Calculated properties

formula, space group, system, method, remark, result, experiment
sinoite (disilicon dinitride oxide), -, "N_O defect, overall spin moment 1 μB when the defect charge is 0, 0 μB when it is -1", DD-r2SCAN, -, (-1/0) CTL above the VBM 3.07 eV; (-1/0) CTL below the CBM 4.98 eV, -
BiSbTe₃, P2/m, "Ge_Sb defect, atomically ordered alloy", DD-RSH-CAM + a hydrogenic model with r2SCAN's band mass, "an unsure finite-size correction; spin-orbit coupling matters here, and is left out; this method missed its lab check", (-1/0) CTL above the VBM 0.00 eV; (-1/0) CTL below the CBM 0.47 eV, -
sapphire (alumina), -, "Agᵢ defect, lowest formation energy configuration for each q", r²SCAN, the same atoms are lower as another defect; not checked against measurements, (+2/+3) CTL above the VBM 0.47 eV; pressure coefficient of ε(+3/+2) − E_V -11 meV/GPa; pressure coefficient of the energy separation from the (+3/+2) level up to the CBM 61 meV/GPa, -
Ni atom inserted into amorphous Si₂N₂O, -, "ensemble mean over amorphous models, lowest-energy site in each", DD-PBE0 on r2SCAN geometries, not checked against measurements; a learned potential made the glass; the guest binds to a flaw of the glass in some cells, (+1/+2) CTL above the VBM 1.74 eV; (0/+1) CTL above the VBM 3.00 eV, -
zinc-blende ZnSe, -, "Cr_Zn defect, overall spin moment 3 μB when the defect charge is +1, 4 μB when it is 0", r²SCAN, this method missed its lab check, (0/+1) CTL above the VBM 0.50 eV; (0/+1) CTL below the CBM 1.38 eV, "ZnSe (F-43m): defect level above the valence band = 0.46 eV (for Cr, donor (0/+), substitutional on cation site), defect level above the valence band = 0.44 eV (for Cr, single donor (0/+))"
monoclinic zirconia, P2₁/c, "Ge_Zr–Si_Zr pair, lowest formation energy configuration for each q", DD-r2SCAN, its two charges lie on unlike sites or axes; not checked against measurements, (-2/0) CTL above the VBM 4.28 eV; pressure coefficient of ε(0/-2) − E_V 61 meV/GPa; pressure coefficient of the energy separation from the (0/-2) level up to the CBM -59 meV/GPa, -
rutile germanium dioxide, -, "Tc_Ge defect, lowest formation energy configuration for each q", r²SCAN, not checked against measurements, (+1/+2) CTL above the VBM 0.01 eV; pressure coefficient of ε(+2/+1) − E_V -4 meV/GPa; pressure coefficient of the energy separation from the (+2/+1) level up to the CBM 55 meV/GPa, -
4H-silicon carbide, -, "Al_Si–Sc_Si pair, lowest formation energy configuration for each q", r²SCAN, the pair may not be bound; its two charges lie on unlike sites or axes; not checked against measurements, (-2/-1) CTL above the VBM 0.87 eV; pressure coefficient of ε(-1/-2) − E_V 6 meV/GPa; pressure coefficient of the energy separation from the (-1/-2) level up to the CBM -4 meV/GPa, -
In atom inserted into amorphous Y₂O₃, -, "ensemble mean over amorphous models, lowest-energy site in each", r²SCAN, not checked against measurements; a learned potential made the glass, (+1/+3) CTL above the VBM 2.14 eV; (0/+1) CTL above the VBM 3.58 eV, -
sphalerite (zinc sulfide), -, Hf_Zn defect, r2SCAN with HSE06 band edges, "spin-orbit coupling matters here, and is left out; less sure for a partly filled d or f shell; the host's gap may be too narrow", (+1/+2) CTL above the VBM 2.16 eV; (+1/+2) CTL below the CBM 1.22 eV; (0/+1) CTL above the VBM 3.01 eV; (0/+1) CTL below the CBM 0.37 eV, -
rhombohedral barium titanate, -, Auᵢ defect, DD-RSH-CAM, "a lower state may be missing; spin-orbit coupling matters here, and is left out; less sure for a partly filled d or f shell; the carriers may be the host's own; a charge may not be stable; this method missed its lab check", (+3/+4) CTL above the VBM 1.19 eV; (+3/+4) CTL below the CBM 4.01 eV, -
an extra W atom in amorphous GeS2, -, mean over cells' lowest sites, DD-PBE0 on r2SCAN geometries, not checked against measurements; a learned potential made the glass; the guest binds to a flaw of the glass in some cells; inside a band, (+2/+4) CTL above the VBM -0.48 eV, -